Calculated properties

[HSE06 hybrid DFT] Al1 Ge1 Se1 [R3̄m, No. 166]: calculated bandgap energy = 1.39 eV